When Ga2AlP3 (space group Cm) is calculated with r²SCAN, the a is 6.685 angstrom, the b is 11.58 angstrom and the unit cell dimension c is 3.862 angstrom.

When HfZrTiN3 (space group No. 44) is calculated with r²SCAN, the a is 3.160 angstrom, the b is 4.466 angstrom and the unit cell dimension c is 9.473 angstrom.

When TaNbO5 (space group Pmc21) is calculated with GGA-PBE, the a is 3.594 angstrom, the b is 5.742 angstrom, the unit cell dimension c is 12.06 angstrom, the ρ_calc is 4.721 g cm⁻³, the average nearest-neighbor distance is 1.858 angstrom and the avg. distance from Ta to its 5 NNs is 1.942 angstrom.

When an ultrathin sheet of TaSn2Se6 is calculated with GGA-PBEsol, the a is 3.667 angstrom, the b is 10.24 angstrom, the average nearest-neighbor distance is 2.625 angstrom, the z_max − z_min of the atomic positions is 3.255 angstrom and the avg. distance from Ta to its 6 NNs is 2.591 angstrom.

When fcc caesium is calculated with GGA-PBEsol, the a is 7.596 angstrom, the ρ_calc is 2.014 g cm⁻³, the average nearest-neighbor distance is 5.371 angstrom and the minimum atomic pair distance r_min is 5.371 angstrom. Experimentally, Cs (Im-3m) has a density of 1.903 g/cm³ (273 K).

When an oxygen substitutional on fluorine in strontium hydride fluoride (SrHF) (space group No. 119) (biaxial ε_∥ = +0.75% on (001), doping level 1/8) is calculated with GGA-PBEsol, the a is 4.112 angstrom, the unit cell dimension c is 5.687 angstrom, the average distance from the dopant site to its 4 nearest neighbors is 2.440 angstrom and the change in average atomic volume is -0.729 %.

When Mo3S4Se2 (space group Cm) is calculated with PBE+D3(BJ), the a is 16.59 angstrom, the b is 3.196 angstrom, the unit cell dimension c is 6.399 angstrom, the ρ_calc is 5.865 g cm⁻³, the average nearest-neighbor distance is 2.426 angstrom and the angle between the a and c axes of the conventional cell is 106.7 degrees.

When InAlAsBi (space group No. 160) is calculated with r²SCAN, the a is 4.414 angstrom and the unit cell dimension c is 21.52 angstrom.

When Cu2CdSnTe2S2 (space group No. 42) is calculated with GGA-PBEsol, the a is 8.283 angstrom, the b is 8.292 angstrom, the unit cell dimension c is 11.59 angstrom, the ρ_calc is 5.654 g cm⁻³, the average nearest-neighbor distance is 2.426 angstrom and the avg. distance from Te to its 4 NNs is 2.661 angstrom.

We ran r²SCAN on an aluminum substitutional on germanium (next to 4 Ge) in Ge3Sn (space group No. 115) (8.33% Al-doped) and found that its a is 4.176 angstrom, its unit cell dimension c is 5.924 angstrom, its average distance from the dopant site to its 4 nearest neighbors is 2.479 angstrom and its change in average atomic volume is 0.274 %.

We ran r²SCAN on a molybdenum substitutional on tungsten in TaW (space group No. 65) (12.5% Mo-doped) and found that its a is 3.229 angstrom, its b is 4.612 angstrom, its unit cell dimension c is 4.519 angstrom, its average distance from the dopant site to its 8 nearest neighbors is 2.792 angstrom and its change in average atomic volume is -0.156 %.

We ran GGA-PBE on a bismuth substitutional on tellurium in B3 magnesium telluride (1 out of 16) and found that its a is 6.525 angstrom, its average distance from the dopant site to its 4 nearest neighbors is 2.890 angstrom and its change in average atomic volume is 0.782 %.